Simulation summary

ZnInGaTeSe3 (space group P1) was studied in r2SCAN+rVV10, where its energy separation between the two highest valence bands equals 0.10 eV.
Within r2SCAN+rVV10, AmCs2Cl6 (space group I4/mmm) is found to have a per-atom electron population of the occupied Cs(5p) states of 6.0, a normalized first moment of the occupied Cs 5p projected density of states about the VBM of -6.56 eV, a per-atom electron population of the occupied Am(6d) states of 2.2, a per-atom electron population of the occupied Am(5f) states of 6.0, a normalized first moment of the occupied Am 5f projected density of states about the VBM of -1.40 eV and a per-atom electron population of the occupied Cl(3p) states of 5.4.
PuCu2I8 (space group C2/m) was studied in r2SCAN+U+rVV10, where its atomic volume equals 39.3 Å3/atom.
Within HSE06, CrCd2NaF8 (space group Cmmm) is found to have a largest unsigned sphere-projected magnetic moment among chromium sites of 2.44 μB.